* uncovered (0001) face of ruthenium, S atom (bonded to 4 F, and to 2 Ru of the surface) of intact adsorbed SF4, coverage 0.99 per nm²: r2SCAN ΔSCF on r2SCAN+rVV10 geometries (remark: not checked against measurements; at best metastable, as a reacted form is lower) S 2p3/2 chemical shift from sulfur bonded to 4 F in the free SF₄ molecule, vacuum-referenced by adding the adsorbate-free surface's work function -5.97 eV, initial-state (IS) shift of the S 2p3/2 core-electron binding energy from that of S attached to 4 F in gaseous SF₄, corrected by adding the adsorbate-free surface's work function -1.21 eV, final-state (FS) term of the S 2p3/2 CLS (ref. S bound to 4 F in SF₄ gas, adsorbate-free surface WF added) -4.76 eV
* (2×1)-reconstructed Si(100) surface with each dimer atom capped by one H, S atom (in COS; bonded to C, and to Si of the surface) of reacted COS (inserted into a surface Si-Si bond), coverage 0.85 per nm²: HSE06 ΔSCF on r2SCAN+rVV10 geometries (remark: not checked against measurements; other products may be lower) S 2p3/2 binding energy minus that of S bonded to C in gaseous COS -3.89 eV